Calculated properties

1. rock-salt AlN co-doped with 16.7 at.% Ga and 16.7 at.% Y (cation basis), zero external stress, random alloy modelled by one Al32Ga8Y8N48 SQS: r²SCAN+rVV10 average Bader charge per Al atom 2.52 e, average Bader charge per Y atom 1.99 e, average Bader charge per Ga atom 1.69 e, average Bader charge per N atom -2.29 e